DFT results

According to DFT (LDA), the (110) surface of TaCo2Ga (Fm-3m) (8.3 Å film) has a vacuum work function of 4.85 eV.

According to DFT (PBEsol), the (110) surface of Ir3Co4Pt (P4mm) (3.7 Å film) has a vacuum work function of 5.33 eV.

According to TM, a (001) film of La5RuTe4 (about 10 Å thick (on the ordered crystal's own axes), with Ir for the outermost Ru) has a vacuum work function of 3.17 eV.

At the DFT (LDA) level, In4SbSe3 (100) (I4/mmm, tetragonal) (11.8 Å film) shows a vacuum work function of 4.54 eV.

According to hybrid DFT (HSE06), ScYSb (100) (P4/nmm, tetragonal) (4.3 Å film) has a vacuum work function of 3.41 eV.

According to WC, CuLi4NBr2 (100) (Immm, orthorhombic) (9.1 Å film) has a vacuum work function of 3.05 eV.

According to optB88-vdW, AuPt2 (110) (I4/mmm, tetragonal) (7.9 Å film) has a vacuum work function of 5.86 eV.

According to DFT (r2SCAN), GaPtLa2 (010) (P2_1/m, monoclinic) (13.0 Å film) has a vacuum work function of 3.09 eV.